HSE06 gives Sn$_{\mathrm{Zn}}$ in wurtzite ZnO in P6$_3$mc, hexagonal (total magnetization (μB): 0 for q = +2, 1 for q = +1) (remark: such values missed their lab check) an energy released on relaxing charge state +2 from the equilibrium geometry of charge state +1 to its own of 0.50 eV, a Huang–Rhys S of the final charge state +2 after a vertical transition at the geometry of charge state +1 of 9.4, an effective phonon energy at charge +2, +2/+1 configuration coordinate of 46 meV, an effective phonon energy at charge +1, +2/+1 configuration coordinate of 29 meV and an emission linewidth at 0 K for hole capture by the +1 charge state of 0.43 eV. ωB97M-V//r2SCAN+rVV10 predicts that the ligand transfer F* + TiCl4 → Cl* + TiFCl3, which hands Cl to a top In atom (originally bonded to 6 F; already with 2 Cl in place of as many F) on (01$\bar{1}$2)-oriented InF$_3$ surface (surface unit cell of 1.17 nm²) (remark: not checked against measurements) has an initial-state adsorption energy E$_{ads}$ (negative values indicate binding) of -1.91 eV. ωB97M-V/SMD//B3LYP-D4 with no outer waters predicts that the aqueous conversion of [Ge(H3SiO4)2(OH)4]²⁻ (octahedral, singlet, ligand bound by 2 O, protonated at O ×6) to [Ge(H2SiO4)(H3SiO4)(OH)3]²⁻ (trigonal bipyramidal, singlet, ligand bound by 2 O, protonated at O ×5) (balanced by liquid water; ligand, in any protonation state: silicate) (remark: not checked against measurements) has a standard Gibbs energy difference (products − reactants) at 25 °C of -1.1 kJ/mol. BEEF-vdW on rescaled rev-vdW-DF2 geometries predicts that one palladium atom incorporated on the silicon sublattice of NiSi at 5.0 Å below the Ni/Si-terminated (010) face (axis convention b < a < c) (remark: the same calculation in rev-vdW-DF2 missed its lab check on pure metals) has a reaction energy ΔE for host + Pd(s) → Pd-substituted host + Si(s) of 1.38 eV. r2SCAN+rVV10 predicts that the reaction Si-O + H2 → Si-H + H-O of one molecule with one Si-O bond in MgSiO$_3$ in the amorphous state (one 1.62 Å bond screened for low product energy, nearest neighbours 4 O for the attacked Si and 1 Si plus 2 Mg for the leaving O, whose remaining bonds lie 91° and 170° from this one) (remark: this method missed its lab check on reaction energies; a learned potential made the glass; other bonds change too; the search is unsure in glasses with a metal) has a Gibbs energy of reaction Δ$_r$G (25 °C, all partial pressures 1 bar) of 0.89 eV, a Gibbs energy of reaction Δ$_r$G (400 °C, all partial pressures 1 bar) of 1.36 eV and a Gibbs energy of reaction Δ$_r$G (900 °C, all partial pressures 1 bar) of 1.98 eV. DD-PBE0 on HSE06 geometries gives P on Si's site next to a vacancy of O in HfSiO4 in I41/amd (charge 0, spin 1/2, about Cs symmetry, nucleus: O with 1 P at 1.64 Å and 2 Hf at 2.14 to 2.24 Å, 4.3 Å from the atom with the most spin, mean of 2 alike) (remark: this charge is never the stable one) a Fermi contact hyperfine coupling a$_{iso}$ of ¹⁷O of -36.3 MHz, a ¹⁷O anisotropic HFCC A$_{aniso}$ (A∥ = A$_{iso}$ + 2A_aniso) of -4.73 MHz, a nuclear quadrupole coupling constant of ¹⁷O of -4.78 MHz and a site spin magnetisation (Voronoi-cell integration) of 0.030 electrons. ωB97M-V/C-PCM//B3LYP-D4 gives aqueous Si–N hydrolysis of the Si(OH)$_3$-NHSiH$_3$ cluster model of SiN_x with water as the attacking species (in neat water with 4 additional explicit waters, associative route) (remark: this method missed its lab check; in ωB97M-V/SMD it lies below a neighboring minimum, so is no barrier from that side) a ΔG of TS2 vs. separated reactants (H transfer, 25 °C) of 88.9 kJ/mol and a ΔG‡ of TS3 (step with 2 H transfers) with respect to the separated reactants at 25 °C of 84.4 kJ/mol. RPBE//r2SCAN+rVV10 predicts that the ligand transfer F* + Hacac → acac* + HF, which hands acac to a top Sn atom (originally bonded to 5 O and 1 F) on fluorinated rutile SnO2(110), with 9.3 F per nm² (1.29 nm² cell) (remark: not checked against measurements; its electronic state is in doubt; sensitive to the slab's thickness; the product has a lower form) has a reaction energy ΔE = E(separated products) − E(separated reactants) of 0.86 eV. DD-PBE0 on HSE06 geometries gives the B$_{\mathrm{N}}$–Al$_{\mathrm{B}}$ complex in h-BN in P6$_3$/mmc, hexagonal (at the measured lattice, charge +3, spin 1/2, about Cs symmetry, nucleus: B with 3 N at 1.42 to 1.51 Å, 2.55 Å from the atom with the most spin, mean of 2 alike) an isotropic hyperfine parameter a for ¹¹B of 17.8 MHz, an axial part b of the boron-11 hyperfine tensor (where A∥ = a + 2b) of 1.82 MHz, an e²qQ/h for ¹¹B of 3.68 MHz and a site spin magnetisation (Voronoi-cell integration) of 0.015 electrons. harmonic transition-state theory on optB88-vdW//rev-vdW-DF2 predicts that the reaction N2O* → N2* + O* on Ir(111) precovered with 7.8 CO per nm² (1.03 nm² cell) (remark: the same calculation in rev-vdW-DF2 missed its lab check on clean surfaces' barriers; the layer rearranges into a higher form than its reference, and a lower one may exist) has a log10 k$_f$(200 °C) in s⁻¹ of 13.0, a log10 k$_f$(300 °C) in s⁻¹ of 13.1 and a log10 k$_f$(400 °C) in s⁻¹ of 13.1. ωB97M-V//ωB97X-D3(BJ) gives gaseous Ti(C5Me5)H3 (name: trihydrido(pentamethylcyclopentadienyl)titanium) a Ti 3d character of the added electron's orbital in the geometry-optimised anion of 89 %, a C 2p character of the added electron's orbital in the geometry-optimised anion of 5 % and a root-mean-square radius of the excess electron's orbital at the optimized anion geometry of 1.3 angstrom. r2SCAN predicts that 4H-SiC (P63mc) with a substitutional Be concentration of 1.3×10²¹/cm³ (2.78% of C lattice sites) (periodic supercell, dopant charge state q = 0, k site next to 4 Si, undoped r2SCAN cell parameters, site point group 3m, SOC not included) (remark: not checked against measurements; another form is close in energy, and other methods may prefer it; one dopant per cell can't show mixed charge states) has a number of mobile carriers per dopant in the bands of the host of 0.00. HSE06 predicts that an O atom (bonded to 2 Zr at 2.05 to 2.15 Å and 1 Hf at 2.21 Å; 1.5 Å from the defect's centre; 3.2 Å into the amorphous Hf0.5Zr0.5O2 from the interface) at an O vacancy (charge +2; 2.7 Å into the amorphous Hf0.5Zr0.5O2 from the interface) in a stack of amorphous Hf0.5Zr0.5O2 on amorphous SiO2 (remark: one small model of the interface; includes a wider rearrangement of the stack; atoms move off their sites) has an IAO partial charge on O in the ground state of -0.82 e. r2SCAN+rVV10 on rescaled r2SCAN geometries gives P$_{\mathrm{i}}$ in cubic AuAl$_2$ in Fm$\bar{3}$m, cubic (most stable, P-for-Au kick-out, P surrounded by 8 Al, host Au relaxed off lattice sites, μ_P from PH$_3$ with loss of H$_2$) (remark: not checked against measurements; the lowest interstitial has a host atom off its site, which may take a high barrier to reach; in the undisturbed crystal it would dissolve less, bind to vacancies more strongly and perhaps move faster) a solution energy without ZPE correction of 1.50 eV and a solution energy including r2SCAN zero-point energy of 1.30 eV. harmonic transition-state theory on rev-vdW-DF2 predicts that bond scission in RhCl(CO)$_2$* to give RhCl(CO)* and CO* on Rh(111) with a pre-existing C$_2$H$_5$ adlayer of density 5.0 nm⁻² (1.01 nm² surface supercell) (remark: this method missed its lab check on clean surfaces' barriers; the saddle has no imaginary mode on a rigid slab; may be too fast, as any rise to the separated fragments isn't counted) has a log10 of the reactive uptake coefficient at 300 °C, excluding site blocking by the layer of 0.0. r2SCAN with a full core hole gives an O atom (neighbours Zn at 1.95 Å (which has 4 O), Zn at 1.98 Å (4 O), In at 2.09 Å (5 O), In at 2.21 Å (5 O)) in amorphous ternary oxide containing indium and zinc in a mole ratio of 1 to 2 (no defects, quench #3, broadening = 1 eV, energy calibrated to expt. ZnO peak) (remark: such values missed their lab check; a learned potential made the glass) an onset energy of the oxygen K-edge NEXAFS spectrum at the 0.25 Mb level of 531.78 eV, a center of mass of the O K-edge XAS spectrum between 528 and 548 eV of 538.70 eV, an O K-edge XANES peak energy (peak 1 of 4) of 533.2 eV, an O K-edge absorption peak energy (2nd of 4 peaks) of 536.3 eV, an O K-edge XANES peak position (peak 3 of 4) of 537.6 eV and an energy of the 4th of 4 peaks in the oxygen K-edge X-ray absorption spectrum of 545.8 eV. r2SCAN+rVV10//rev-vdW-DF2 predicts that Ru(EtCp)(dmpd) adsorbed on Ru(0001) precovered with 7.5 CO per nm² (1.59 nm² cell, dmpd: 2,4-dimethylpentadienyl) (remark: the same calculation in rev-vdW-DF2 missed its lab check on clean surfaces) has an adsorption energy ΔE$_{ads}$ (exothermic negative) of -2.26 eV and a coverage-induced change in adsorption energy from the clean surface (positive if weaker) of -0.33 eV. r2SCAN on HSE06 geometries predicts that Mo$_{\mathrm{Ti}}$ in tetragonal SrTiO$_3$ in I4/mcm, tetragonal (charge +1, spin 1/2, about C1 symmetry, nucleus: O with 1 Ti at 1.93 Å, 1 Mo at 2.00 Å and 2 Sr at 2.70 to 2.76 Å, 2.0 Å from the atom with the most spin) (remark: some of the distortion may be the host's own) has a nuclear quadrupole coupling constant of ¹⁷O of -1.61 MHz and a site spin magnetisation (Voronoi-cell integration) of 0.039 electrons. r2SCAN+rVV10 gives a free-standing (101) film of 6 cation layers cut from polar orthorhombic (Pca21) ZrO2 (polar axis c, with 1 × (OH⁻ added on the positive face and H⁺ added on the negative face) per 37 Å² cell) (remark: not checked against measurements; the bare film is only metastable) a H$_2$O adsorption energy per pair of charges placed on the faces, relative to the clean slab (negative if exothermic) of -3.028 eV. PBEsol on HSE06 geometries gives Al on Mg's site next to Sc on Mg's site in MgO in Fm-3m (charge +1, spin 1/2, about C2v symmetry, nucleus: O with 5 Mg at 2.03 to 2.12 Å and 1 Sc at 2.20 Å, 2.2 Å from the atom with the most spin, mean of 2 alike) a Fermi contact hyperfine coupling a$_{iso}$ of ¹⁷O of -26.8 MHz, a ¹⁷O anisotropic HFCC A$_{aniso}$ (A∥ = A$_{iso}$ + 2A_aniso) of -2.92 MHz, a nuclear quadrupole coupling constant of ¹⁷O of -0.27 MHz and a site spin magnetisation (Voronoi-cell integration) of 0.030 electrons. r2SCAN + Kubo-Greenwood on PBEsol geometries predicts that randomly distributed Ru_W substitutional defects in cubic W in Im$\bar{3}$m, cubic (6.0 defects per 100 lattice sites, static lattice, directionally averaged) has a ρ$_0$ of 22.0 μΩ·cm and a ρ$_{res}$/c (c = defect concentration) of 3.7 μΩ cm per % of sites. r2SCAN gives an O atom (bonded to 1 Ga and 3 Zn at 1.87 to 2.06 Å) in non-crystalline In–Ga–Zn oxide with [In]:[Ga]:[Zn] = 1:3:6 (pristine, quenched model 5) (remark: such values missed their lab check; a learned potential made the glass; the sign means little, as η is near 1) a ¹⁷O quadrupole coupling C_Q (eQV_zz/h) of 1.82 MHz and an electric field gradient asymmetry parameter of 0.97. TASK on r2SCAN geometries predicts that H-doped α-Ga$_2$O$_3$ (space group R-3c), 1.04% H on the O sublattice, 6.5×10²⁰ cm⁻³ (periodic charge-neutral doping, pristine r2SCAN lattice constants, SOC not included) (remark: not checked against measurements) has an electron Fermi energy (E$_F$ − E$_c$) from the unperturbed host band structure at the same carrier concentration of 0.822 eV and a Fermi-level DOS of the undoped crystal in the rigid-band approximation (RBA) at the same electron density n of 1.4e+21 per eV per cm³. r2SCAN+rVV10//rev-vdW-DF2 gives SiH$_3$Cl* ⟶ SiH$_2$Cl* + H* on a 5.1 nm⁻² F-precovered, Si-terminated IrSi(011) surface (b < a < c) (1.57 nm² surface supercell) (remark: the same calculation in rev-vdW-DF2 missed its lab check on clean surfaces' barriers) a reverse activation energy relative to the separately adsorbed products of 1.55 eV. rev-vdW-DF2//r2SCAN+rVV10 gives the reaction PH2C(CH3)3(g) → PHC(CH3)3* + H* (dissociative adsorption) at the two atoms of one dimer (bare As and bare As) on clean InAs(001)-β2(2×4) (at a top dimer, A$_{cell}$ = 2.96 nm²) (remark: not checked against measurements; the adsorbed state is at another site) a binding energy before reaction (negative if bound) of -0.96 eV. rev-vdW-DF2 on r2SCAN+rVV10 geometries gives the reaction Y-O + HBr → Y-Br + H-O of one molecule with one Y-O bond in amorphous Y2O3 (at one 2.21 Å bond picked as typical, with the attacked Y bonded to 6 O, and the leaving O to 4 Y at angles of 100°, 104° and 123° to the bond) (remark: the same calculation in r2SCAN+rVV10 missed its lab check on reaction energies; a learned potential made the glass; other bonds change too; the search is unsure in glasses with a metal; the molecule falls apart with no barrier; the attacked bond doesn't fully break) a reaction energy ΔE referenced to the isolated molecule and the bare glass, negative if favorable of -0.03 eV. PBEsol predicts that Hf$_{0.5}$Zr$_{0.5}$O$_2$:Sc (12.5 cat%) in the monoclinic P21/c phase with compensating V_O on 3.12% of sites (epitaxially strained to the (111) plane of the polar phase at +2% biaxial strain, in its own lowest-energy orientation, single Hf$_{14}$Zr$_{14}$Sc$_4$O$_{62}$ SQS) (remark: not checked against measurements; the polar phase is strongly distorted) has an energy referenced to the polar Pca21 film of 0.4 meV per formula unit. r2SCAN+rVV10 gives a ferroelectric Pca2_1 HfO$_2$(001) film sandwiched between Mo(110) electrodes under short-circuit conditions (8 cation planes thick, bcc Mo strained to fit the film, abrupt single-domain model, polarization counted from cubic fluorite, with 1 O removed for each outermost cation at its top interface, polarized toward the top interface) (remark: not checked against measurements) a normal component of the electric field within the film (negative if directed against the polarisation) of -6.2 MV/cm. r2SCAN+rVV10 gives SiMe3(NMe2) adsorbed on amorphous Si3N4 with 4.3 F and 4.3 NH per nm² (not dissociated, surface concentration 0.86E14 cm-2) (remark: one small patch, and a learned potential made the glass; the surface is metastable, as it has a lower form) a surface deformation energy of 0.04 eV, an adsorbate distortion energy of 0.09 eV, an interaction energy of adsorbate and substrate frozen in their adsorbed geometries of -0.89 eV and a dispersion component of the adsorption energy from the nonlocal correlation functional of -0.43 eV. PBEsol predicts that the band of the bend of OH bonded to two Zn (the lower in wavenumber of 2 such; one mode per cell) at the reacting site after the step O-H* + O-AlMe2* → (O)2AlMe* + CH4 (earlier: AlMe3 monomer binds at O-H and loses Me as CH4) on InGaZnO$_4$ (amorphous, surface OH: 6.9 nm⁻²) (1.2 nm² supercell) (remark: such values missed their lab check in r2SCAN+rVV10; one small patch, and a learned potential made the glass; another conformer than in r2SCAN+rVV10; the product may have lower forms) has a harmonic normal-mode frequency of 704 cm⁻¹. optB88-vdW on rev-vdW-DF2 geometries predicts that an ordered monolayer of the carboxylic acid C19H38O2 (R-COOH → RCOO* + H*, R = octadecyl, H* on a surface anion) on clean rutile TiO$_2$(110) slab (molecular coverage 5.23 nm⁻², 2 per periodic cell) (remark: this kind of calculation missed its lab check; sensitive to the slab's thickness; such changes were mostly too negative; not every molecule is bonded to the surface; protons moved, so the layer isn't quite the equation's product) has a work function change upon coating (vacuum level shift, no band bending) of -2.09 eV. LC-ωPBE-D3(BJ)/SMD//B3LYP-D4 predicts that the scission of the Si-N bond of Si(NH$_2$)$_3$-NH$_2$ (a Si3N4 model cluster) by HF$_2$⁻ in aqueous solution (no further explicit solvent waters, etchant at 1 M, associative pathway) (remark: this method missed its lab check; the change with temperature is unreliable; with so few waters the barrier may be far off; ωB97M-V's Si-N barriers are far below those from measured etch rates) has a decadic logarithm of the Eyring–Polanyi rate per bond in s⁻¹ at 80 °C with etchant at 1 mol dm⁻³ of 1.5.